Task: estimate the r2SCAN result for Ba1 F4 O1 Ru1 (Pbcm, no. 57).
Answer: rms displacement along one axis at 0 K (Ba) 0.039 Å, rms displacement along one axis at 0 K (Ru) 0.033 Å, rms displacement along one axis at 0 K (O) 0.058 Å and rms displacement along one axis at 0 K (F) 0.066 Å